Computed values

Q: What does r2SCAN with independent particles and HSE06's gap, at long wavelengths give for ScAgBa2O4 (P4/mmm, #123) (gap: HSE06, wavelength: 589, thickness: 500)?
A: The long-wavelength refractive index (IPA) is 2.069 and the long-wavelength birefringence in the independent-particle approximation is 0.067.

Task: estimate the r2SCAN with independent particles and HSE06's gap, at long wavelengths result for zircon-type ZrSiO4 (gap: HSE06, wavelength: 589, thickness: 500).
Answer: long-wavelength refractive index (IPA) 1.888 and long-wavelength birefringence in the independent-particle approximation 0.057
When it is measured, the refractive index is 1.95 (zircon, at 589 nm) and the size of the birefringence is 0.059 (zircon, at 589 nm, high type).

Task: estimate the r2SCAN with independent particles and HSE06's gap, at long wavelengths result for titania-II (Pbcn, #60) (gap: HSE06, wavelength: 589, thickness: 500).
Answer: long-wavelength refractive index (IPA) 2.41 and long-wavelength birefringence in the independent-particle approximation 0.167
In experiments on TiO2 (phase not stated), the refractive index is 2.71 (average index). In experiments on TiO2 (rutile, P42/mnm), the size of the birefringence is 0.287 (at 589 nm).

Q: What does r2SCAN with independent particles and HSE06's gap, at long wavelengths give for HfCu4Te4 (I-42m, #121) (gap: HSE06, wavelength: 800, thickness: 500)?
A: The long-wavelength refractive index (IPA) is 3.042 and the long-wavelength birefringence in the independent-particle approximation is 0.029.

Q: What does r2SCAN with independent particles and HSE06's gap, at long wavelengths give for orthorhombic perovskite calcium titanium oxide (gap: HSE06, wavelength: 589, thickness: 500)?
A: The long-wavelength refractive index (IPA) is 2.229 and the long-wavelength birefringence in the independent-particle approximation is 0.004.
In experiments on it, the refractive index is 2.38 (perovskite, at 589 nm, mean index) and the size of the birefringence is 0.002 (perovskite, orthorhombic, single crystal, at 589 nm).

Q: What does r2SCAN with independent particles and HSE06's gap, at long wavelengths give for ordered Hf0.875Zr0.125O2 (P1, #1) (gap: HSE06, wavelength: 532, thickness: 500)?
A: The long-wavelength refractive index (IPA) is 2.10 and the long-wavelength birefringence in the independent-particle approximation is 0.050.

Task: estimate the r2SCAN with independent particles and r2SCAN's gap, at long wavelengths result for TiSr3O5 (I4/mcm, #140) (gap: own, wavelength: 589, thickness: 500).
Answer: long-wavelength refractive index (IPA) 1.97 and long-wavelength birefringence in the independent-particle approximation 0.044

Q: What does r2SCAN with independent particles and HSE06's gap, at long wavelengths give for CdCu2SiTe2S2 (Fmm2, #42) (gap: HSE06, wavelength: 589, thickness: 500)?
A: The long-wavelength refractive index (IPA) is 2.80 and the long-wavelength birefringence in the independent-particle approximation is 0.175.

Q: What does r2SCAN+D4 with independent particles and HSE06's gap, at long wavelengths give for GeTe (germanium monotelluride) (Pnma, #62) (gap: HSE06, wavelength: 589, thickness: 500)?
A: The long-wavelength refractive index (IPA) is 4.02 and the long-wavelength birefringence in the independent-particle approximation is 0.593.
Experiment gives GeTe (distorted rock-salt, R3m) a refractive index of 6 (electronic part, low-frequency (long-wavelength) limit).

Task: estimate the r2SCAN with independent particles and HSE06's gap, at long wavelengths result for Al2SiTe (I-42d) (gap: HSE06, wavelength: 589, thickness: 500).
Answer: long-wavelength refractive index (IPA) 3.06 and long-wavelength birefringence in the independent-particle approximation 0.020

Q: What does r2SCAN with independent particles and r2SCAN's gap, at long wavelengths give for VYO3 (Pnma, #62) (gap: own, wavelength: 1280, thickness: 30)?
A: The long-wavelength refractive index (IPA) is 2.94 and the long-wavelength birefringence in the independent-particle approximation is 0.567.

Task: estimate the r2SCAN with independent particles and HSEsol's gap, at long wavelengths result for In4SnS8 (stannum indium sulfide) (R3m, #160) (gap: own, wavelength: 589, thickness: 500).
Answer: long-wavelength refractive index (IPA) 2.541 and long-wavelength birefringence in the independent-particle approximation 0.022

Q: What does r2SCAN with independent particles and G0W0's gap, at long wavelengths give for SnTi2CaO6 (Pmn2_1, #31) (gap: G0W0, wavelength: 633, thickness: 500)?
A: The long-wavelength refractive index (IPA) is 2.33 and the long-wavelength birefringence in the independent-particle approximation is 0.130.

Q: What does r2SCAN+U with independent particles and HSE06's gap, at long wavelengths give for stoiberite (V2Cu5O10) (gap: HSE06, wavelength: 589, thickness: 30)?
A: The long-wavelength refractive index (IPA) is 2.23 and the long-wavelength birefringence in the independent-particle approximation is 0.125.

Task: estimate the r2SCAN with independent particles and HSE06's gap, at long wavelengths result for SnHgK2Te4 (I-42m, #121) (gap: HSE06, wavelength: 589, thickness: 500).
Answer: long-wavelength refractive index (IPA) 2.808 and long-wavelength birefringence in the independent-particle approximation 0.392

Q: What does r2SCAN with independent particles and HSE06's gap, at long wavelengths give for Bi2W3O12 (P21/c) (gap: HSE06, wavelength: 589, thickness: 500)?
A: The long-wavelength refractive index (IPA) is 2.172 and the long-wavelength birefringence in the independent-particle approximation is 0.063.

Task: estimate the r2SCAN with independent particles and r2SCANh's gap, at long wavelengths result for monoclinic copper germanium sulfide (gap: own, wavelength: 589, thickness: 500).
Answer: long-wavelength refractive index (IPA) 3.045 and long-wavelength birefringence in the independent-particle approximation 0.109

Q: What does r2SCAN+U with independent particles and HSE06's gap, at long wavelengths give for Mo5VCu6AgO24 (P1, #1) (gap: HSE06, wavelength: 589, thickness: 30)?
A: The long-wavelength refractive index (IPA) is 2.12 and the long-wavelength birefringence in the independent-particle approximation is 0.087.

Task: estimate the r2SCAN with independent particles and HSE06's gap, at long wavelengths result for Bi2TiO5 (Cmc21) (gap: HSE06, wavelength: 589, thickness: 500).
Answer: long-wavelength refractive index (IPA) 2.168 and long-wavelength birefringence in the independent-particle approximation 0.023

Q: What does r2SCAN+rVV10 with independent particles and G0W0's gap, at long wavelengths give for ordered Cd0.5Zn0.5GeP2 (I-4, #82) (gap: G0W0, wavelength: 589, thickness: 500)?
A: The long-wavelength refractive index (IPA) is 3.17 and the long-wavelength birefringence in the independent-particle approximation is 0.024.

Q: What does r2SCAN with independent particles and G0W0's gap, at long wavelengths give for Ta2ThO7 (C2/m, #12) (gap: G0W0, wavelength: 589, thickness: 500)?
A: The long-wavelength refractive index (IPA) is 2.114 and the long-wavelength birefringence in the independent-particle approximation is 0.091.

Q: What does r2SCAN with independent particles and G0W0's gap, at long wavelengths give for Lu3Al5O12 (Ia-3d) (gap: G0W0, wavelength: 193, thickness: 500)?
A: The long-wavelength refractive index (IPA) is 1.759 and the long-wavelength birefringence in the independent-particle approximation is 0.000.
As measured, it has a refractive index of 1.84 (garnet, single crystal, at 633 nm).

Q: What does r2SCAN+U with independent particles and HSE06's gap, at long wavelengths give for cupromolybdite (Mo2Cu3O9) (gap: HSE06, wavelength: 248, thickness: 500)?
A: The long-wavelength refractive index (IPA) is 2.03 and the long-wavelength birefringence in the independent-particle approximation is 0.039.

Task: estimate the r2SCAN+rVV10 with independent particles and HSE06's gap, at long wavelengths result for CuKS (Pnma, #62) (gap: HSE06, wavelength: 589, thickness: 500).
Answer: long-wavelength refractive index (IPA) 1.94 and long-wavelength birefringence in the independent-particle approximation 0.329

Q: What does r2SCAN with independent particles and HSE06's gap, at long wavelengths give for β-ThNa2F6 (gap: HSE06, wavelength: 150, thickness: 500)?
A: The long-wavelength refractive index (IPA) is 1.49 and the long-wavelength birefringence in the independent-particle approximation is 0.004.

Task: estimate the r2SCAN+U with independent particles and HSE06's gap, at long wavelengths result for VMnCuO4 (Cmcm, #63) (gap: HSE06, wavelength: 589, thickness: 500).
Answer: long-wavelength refractive index (IPA) 2.41 and long-wavelength birefringence in the independent-particle approximation 0.414

Task: estimate the r2SCAN+rVV10 with independent particles and HSE06's gap, at long wavelengths result for SnGa2Te (I-42d, #122) (gap: HSE06, wavelength: 193, thickness: 500).
Answer: long-wavelength refractive index (IPA) 3.82 and long-wavelength birefringence in the independent-particle approximation 0.071

Q: What does r2SCAN with independent particles and HSE06's gap, at long wavelengths give for Ba3MgTaNbO9 (P3m1) (gap: HSE06, wavelength: 589, thickness: 500)?
A: The long-wavelength refractive index (IPA) is 2.07 and the long-wavelength birefringence in the independent-particle approximation is 0.021.

Q: What does r2SCAN with independent particles and HSE06's gap, at long wavelengths give for Mn2TmO5 (Pbam, #55) (gap: HSE06, wavelength: 365, thickness: 500)?
A: The long-wavelength refractive index (IPA) is 2.29 and the long-wavelength birefringence in the independent-particle approximation is 0.131.

Task: estimate the r2SCAN+U with independent particles and r2SCAN+U's gap, at long wavelengths result for Ni2GeO4 (nickel germanate) (Fd-3m, #227) (gap: own, wavelength: 413, thickness: 200).
Answer: long-wavelength refractive index (IPA) 2.07 and long-wavelength birefringence in the independent-particle approximation 0.007

Task: estimate the r2SCAN with independent particles and HSE06's gap, at long wavelengths result for orthorhombic bismuth metasilicate (Cmc2_1, #36) (gap: HSE06, wavelength: 248, thickness: 500).
Answer: long-wavelength refractive index (IPA) 2.11 and long-wavelength birefringence in the independent-particle approximation 0.068

Task: estimate the r2SCAN with independent particles and HSE06's gap, at long wavelengths result for Cd2Ge7O16 (P-4b2, #117) (gap: HSE06, wavelength: 589, thickness: 500).
Answer: long-wavelength refractive index (IPA) 1.813 and long-wavelength birefringence in the independent-particle approximation 0.003